Simulation summary

NbCr3Al2C2 in P3m1 | DFT (r2SCAN) | elastic stiffness coefficient c33: 349.5 GPa | elastic stiffness coefficient c44: 150.2 GPa | Poisson's ratio (Hill): 0.214 | polycrystalline P-wave velocity: 8.106 km/s | transverse sound velocity vt of the polycrystalline aggregate: 4.890 km/s | θD from elastic constants: 706.1 K
Mo4Pt5Pd intermetallic in P4/mmm | DFT-PBEsol | elastic stiffness coefficient c33: 442.4 GPa | elastic stiffness coefficient c44: 159.7 GPa | Poisson's ratio (Hill): 0.288 | polycrystalline P-wave velocity: 5.378 km/s | transverse sound velocity vt of the polycrystalline aggregate: 2.934 km/s | θD from elastic constants: 396.1 K
Cs2Cd2PBi in P4mm | DFT (LDA) | elastic stiffness coefficient c33: 41.37 GPa | elastic stiffness coefficient c44: 10.17 GPa | Poisson's ratio (Hill): 0.273 | polycrystalline P-wave velocity: 2.745 km/s | transverse sound velocity vt of the polycrystalline aggregate: 1.534 km/s | θD from elastic constants: 162.5 K
Pd3InSn2 intermetallic in P6/mmm, on the lattice of Ni3InSn2 | DFT-PBEsol | elastic stiffness coefficient c33: 432.8 GPa | elastic stiffness coefficient c44: 68.36 GPa | Poisson's ratio (Hill): 0.366 | polycrystalline P-wave velocity: 5.911 km/s | transverse sound velocity vt of the polycrystalline aggregate: 2.717 km/s | θD from elastic constants: 356.0 K
barium bismuth iodide (Ba2BiI) in P4/mmm | DFT (r2SCAN) | elastic stiffness coefficient c33: 78.88 GPa | elastic stiffness coefficient c44: 8.60 GPa | Poisson's ratio (Hill): 0.260 | polycrystalline P-wave velocity: 2.813 km/s | transverse sound velocity vt of the polycrystalline aggregate: 1.601 km/s | θD from elastic constants: 148.1 K
Co2PtAl3 intermetallic in P4/mmm | DFT (LDA) | elastic stiffness coefficient c33: 265.8 GPa | elastic stiffness coefficient c44: 121.6 GPa | Poisson's ratio (Hill): 0.283 | polycrystalline P-wave velocity: 6.169 km/s | transverse sound velocity vt of the polycrystalline aggregate: 3.394 km/s | θD from elastic constants: 492.1 K
Hf5CoZn4 in P4/mmm | DFT (r2SCAN) | elastic stiffness coefficient c33: 161.1 GPa | elastic stiffness coefficient c44: 25.48 GPa | Poisson's ratio (Hill): 0.379 | polycrystalline P-wave velocity: 3.916 km/s | transverse sound velocity vt of the polycrystalline aggregate: 1.729 km/s | θD from elastic constants: 225.2 K
HfRuIn5 intermetallic in P4/mmm | hybrid DFT (HSE06) | elastic stiffness coefficient c33: 144.1 GPa | elastic stiffness coefficient c44: 39.70 GPa | Poisson's ratio (Hill): 0.327 | polycrystalline P-wave velocity: 3.954 km/s | transverse sound velocity vt of the polycrystalline aggregate: 2.007 km/s | θD from elastic constants: 240.9 K
Sc2PSb in P6_3/mmc, on the lattice of Sc2PBi | DFT-PBEsol | elastic stiffness coefficient c33: 127.5 GPa | elastic stiffness coefficient c44: 62.42 GPa | Poisson's ratio (Hill): 0.320 | polycrystalline P-wave velocity: 4.971 km/s | transverse sound velocity vt of the polycrystalline aggregate: 2.559 km/s | θD from elastic constants: 306.2 K
thallium selenide (Tl2Se) in P-3m1 | DFT (r2SCAN) | elastic stiffness coefficient c33: 15.53 GPa | elastic stiffness coefficient c44: 14.61 GPa | Poisson's ratio (Hill): 0.291 | polycrystalline P-wave velocity: 1.880 km/s | transverse sound velocity vt of the polycrystalline aggregate: 1.021 km/s | θD from elastic constants: 105.5 K
molybdenum iridium silicide (MoIr3Si5) in P3m1 | hybrid DFT (HSE06) | elastic stiffness coefficient c33: 368.9 GPa | elastic stiffness coefficient c44: 58.11 GPa | Poisson's ratio (Hill): 0.365 | polycrystalline P-wave velocity: 5.650 km/s | transverse sound velocity vt of the polycrystalline aggregate: 2.606 km/s | θD from elastic constants: 350.2 K
palladium mercury fluoride (PdHgF6) in R-3 | DFT (r2SCAN) | elastic stiffness coefficient c33: 57.50 GPa | elastic stiffness coefficient c44: 22.84 GPa | Poisson's ratio (Hill): 0.352 | polycrystalline P-wave velocity: 2.887 km/s | transverse sound velocity vt of the polycrystalline aggregate: 1.379 km/s | θD from elastic constants: 192.4 K